Li2Cs3Br5 (space group Imm2) by r²SCANh+SOC -> computed VBM–CBM gap 5.60 eV